Compound  System  Functional  Remark  Shortest bond length O-Ti [Å]  Longest bond length O-Ti [Å]  Bond length O-Mo (to the adsorbate) [Å]
bare anatase TiO2(101)  surface O atom (bonded to 2 Ti, and to Mo of the adsorbate; 0.1 Å above the adsorbate-free surface's top heavy atom) beside intact adsorbed MoOCl4, coverage 0.86 per nm²  r²SCAN+rVV10  partly dissociated, with a bond stretched by over 18%; at best metastable, as a reacted form is lower  2.07  2.10  1.90